β-Si3N4(0001) with 6.0 NH2 and 6.0 NH per nm², reaction N-SiH3* + NH2 → N-SiH2* + NH3 (hydrogen abstraction by a radical; following N-H* + SiH3(NiPr2) → N-SiH3* + HNiPr2; the grafted Si is bonded to one NH of the surface), 1.50 nm² cell | HSE06-D3(BJ)//r2SCAN+rVV10 (remark: not checked against measurements) | reaction energy (from the separated reactants to the separated products): -0.96 eV | reaction energy (from the separated reactants to the adsorbed products, before desorption): -1.16 eV | desorption energy of the gaseous product: 0.20 eV
CH₃_ad → CH₂_ad + H_ad on Ru(0001) with a pre-existing CH₃ adlayer of density 6.9 nm⁻², periodic surface cell of 1.02 square nanometres | optB88-vdW//rev-vdW-DF2 (remark: not checked against measurements) | reaction energy (each species adsorbed separately): 0.43 eV
surface reaction CH₃CH₂OH_ads → CH₃CHOH_ads + H_ads on Mo(110) with 1.8 × 10¹⁴ cm⁻² of preadsorbed CH₂CHCHCH₂, periodic surface cell of 1.12 square nanometres | r2SCAN+rVV10//rev-vdW-DF2 (remark: not checked against measurements) | reaction energy (each species adsorbed separately): -0.57 eV
dissociation of adsorbed CH₂CCHCHCHCHCHCH into CHCHCHCHCHCHCCH* and H* on Al-terminated θ-CuAl₂(001) | rev-vdW-DF2 (remark: not checked against measurements) | reaction energy (each species adsorbed separately): 0.42 eV
CH₃CH₂CH₂CH* → CH₃CH₂CH₂C* + H* on Ir(211) | rev-vdW-DF2 (remark: not checked against measurements) | reaction energy (each species adsorbed separately): -0.58 eV
the reaction CCHCH(O)CH2CC* + O* → CCCH2CH(O)CC* + OH* on W(110) | r2SCAN+rVV10//rev-vdW-DF2 (remark: not checked against measurements) | reaction energy (each species adsorbed separately): 1.04 eV
otherwise clean AlN(11-20), reaction H* + H* → H2(g) (recombinative desorption) at two bonded surface atoms (Al-H and N-H), 1.07 nm² cell | r2SCAN+rVV10 (remark: not checked against measurements) | reaction energy (to the separated products): 0.89 eV | reaction energy (to the adsorbed products, before desorption): 0.65 eV | desorption energy of the gaseous product: 0.24 eV
a-Al₂O₃ with a surface OH coverage of 7.2 per nm², reaction OH* + triazole → C2H2N3* + H2O (triazole = 1,2,4-triazole), 1.11 nm² periodic slab model | HSE06-D3(BJ)//r2SCAN+rVV10 (remark: not checked against measurements; one patch of a glass that a learned potential made; other bonds change too; the slab has a lower form) | reaction energy (from the separated reactants to the adsorbed products): -0.64 eV | reaction energy (from the separated reactants to the separated products): -0.07 eV | desorption energy of the gaseous product: 0.57 eV
reaction H2* → 2 H* on Si-terminated tetragonal MoSi2(112) precovered with 3.2 CH per nm², periodic surface cell of 1.24 square nanometres | RPBE//rev-vdW-DF2 (remark: not checked against measurements) | reaction energy (each species adsorbed separately): -1.25 eV
otherwise clean Ge(001)-(2×1) surface, reaction H* + H* → H2(g) (recombinative desorption) at neighbouring atoms of two dimers in one row (Ge-H and Ge-H), 2.56 nm² simulation cell | RPBE//r2SCAN+rVV10 (remark: not checked against measurements) | reaction energy (to the separated products): 0.47 eV | reaction energy (to the adsorbed products, before desorption): 0.49 eV | desorption energy of the gaseous product: -0.02 eV
amorphous MgSiO3, reaction Si-O + H2O → Si-OH + H-O of one molecule with one Si-O bond, at one 1.71 Å bond picked for a low product, with the attacked Si bonded to 4 O, and the leaving O to 2 Si and 1 Mg at angles of 112° and 112° to the bond | r2SCAN+rVV10 (remark: this method missed its lab check on reaction energies; a learned potential made the glass; other bonds change too; the search is unsure in glasses with a metal; counted from a lower form of the glass) | reaction energy (from the free gas and the empty glass, negative if favourable): -0.96 eV
hydroxylated monoclinic ZrO₂ (-111) surface with a bridging OH density of 4.5 nm⁻², reaction O-H* + HfCp(NMe2)3 → O-Hf(NMe2)3* + CpH (HfCp(NMe2)3 = (cyclopentadienyl)tris(dimethylamido)hafnium), 1.33 nm² periodic slab model | r2SCAN+rVV10 (remark: not checked against measurements; other bonds change too) | reaction energy (from the separated reactants to the adsorbed products): -2.91 eV | reaction energy (from the separated reactants to the separated products): -2.33 eV | desorption energy of the gaseous product: 0.58 eV
reaction Al(N(CH3)2)2(EtCp)* → Al(N(CH3)2)2* + (EtCp)* on Al/Co-terminated CoAl(110) | RPBE//rev-vdW-DF2 (remark: this method puts whole depositions too far uphill) | reaction energy (each species adsorbed separately): -0.62 eV
SiCl₂OC(CH₃)(CHC(CH₃)(O))* → SiClOC(CH₃)(CHC(CH₃)(O))* + Cl* on Si-terminated NiSi₂(111) | optB88-vdW//rev-vdW-DF2 (remark: not checked against measurements) | reaction energy (each species adsorbed separately): -0.01 eV
dried a-SiO₂ with strained, exposed Si sites and 1.4 free OH/nm², reaction SiHCl3 → SiHCl2* + Cl* (opening one of the surface's Si-O bonds), 1.45 nm² periodic slab model | r2SCAN+rVV10 (remark: not checked against measurements; one patch of a glass that a learned potential made; the slab has a lower form) | reaction energy (from the separated reactants to the adsorbed products, with the surface annealed): -1.43 eV
hydrogenated amorphous SiCN with 39 atomic percent hydrogen (simulated as Si₃₆N₂₂C₂₈H₅₄), reaction Si-CH3 + H2O → Si-OH + CH4 of one molecule with one Si-CH3 bond, attack on Si bonded to 2 N and 2 C, cleaving one typical 1.87 Å bond to C that carries 3 H and 1 Si, at 110°, 111° and 113° to that bond | r2SCAN on r2SCAN+rVV10 geometries (remark: the same calculation in r2SCAN+rVV10 missed its lab check on reaction energies; the glass is a bond-switching model) | reaction energy (from the free gas and the empty glass, with the by-product removed to the gas, negative if favourable): -1.29 eV
reaction Si2H6* → 2 SiH3* on Si-terminated C54-TiSi2(111) precovered with 10.3 Cl per nm², periodic surface cell of 1.36 square nanometres | r2SCAN+rVV10//rev-vdW-DF2 (remark: not checked against measurements; the surface itself rearranges; the layer rearranges into a lower form than its reference; an adsorbed state may be short-lived; it may split as it lands; the layer has a lower arrangement that the search missed; may include a further rebuilding of the surface) | reaction energy (each species adsorbed separately): 0.72 eV
*CCHCHO + *O → *CCHCO + *OH on Co(0001) | rev-vdW-DF2 (remark: not checked against measurements) | reaction energy (each species adsorbed separately): 0.31 eV
surface reaction CH₃N* → CH₃* + N* on the Si-terminated MnP-type RhSi(011) surface (axes b < a < c) | rev-vdW-DF2 (remark: not checked against measurements) | reaction energy (each species adsorbed separately): -0.02 eV
cyclo[CH(SiH)CHCHCHCH]* → Cp(ads) + SiH* on the Si-terminated (110) surface of Mo₃Si | optB88-vdW//rev-vdW-DF2 (remark: not checked against measurements) | reaction energy (each species adsorbed separately): -0.19 eV
dissociation of adsorbed CH₂NH₂ into CH₂NH* and H* on Al-terminated Al₃Ti(110) | RPBE//rev-vdW-DF2 (remark: not checked against measurements) | reaction energy (each species adsorbed separately): 0.51 eV
H-covered Si(001)-2×1, with its top two layers of Ge, reaction H* + H* → H2(g) (recombinative desorption; both atoms leave one Ge atom) with both atoms from the first of two neighbouring top atoms that aren't dimerised (GeH-H and GeH-H), 2.36 nm² cell | RPBE//r2SCAN+rVV10 (remark: not checked against measurements) | reaction energy (to the separated products): 0.36 eV | reaction energy (to the adsorbed products, before desorption): 0.85 eV
a-HfO₂ with a surface OH coverage of 6.7 per nm², reaction OH* + Hthd → thd* + H2O (Hthd = 2,2,6,6-tetramethyl-3,5-heptanedione (enol)), 2.39 nm² periodic slab model | optB88-vdW//r2SCAN+rVV10 (remark: not checked against measurements; one patch of a glass that a learned potential made) | reaction energy (from the separated reactants to the adsorbed products): -1.55 eV
clean InAs(001)-β2(2×4), reaction 2 As (top layer) → As2(g) + a dimer vacancy (desorption of a group V dimer) at the two atoms of one dimer (bare As and bare As), the dimer is a top one, 2.96 nm² cell | RPBE//r2SCAN+rVV10 (remark: not checked against measurements; for the first to leave a perfect terrace) | reaction energy (to the separated products): 1.95 eV